{"compound": "low-density a-InGaZnO4 (ρ = 4.75 g/cm³)", "system": "O atom (neighbours Ga at 1.86 Å (which has 4 O), Ga at 1.87 Å (3 O), Ga at 1.94 Å (4 O); 3.0 Å from the defect) at an O vacancy with two H 3.0 Å away (charge +1; as H2; the missing O was bonded to 1 Ga and 2 Zn; the metals nearest to the vacant site are Ga at 1.8 Å, Zn at 2.6 Å, Zn at 2.8 Å, In at 3.1 Å and Ga at 3.7 Å)", "method": "LAK on r²SCAN geometries", "remark": "not checked against measurements; a learned potential made the glass; the structure isn't a minimum in HSE06; this form is never the stable one in HSE06", "isotropic ¹⁷O hyperfine coupling [MHz]": -47.3, "principal ¹⁷O hyperfine value (smallest in size) [MHz]": -35.6, "principal ¹⁷O hyperfine value (middle in size) [MHz]": -35.9, "principal ¹⁷O hyperfine value (largest in size) [MHz]": -70.2}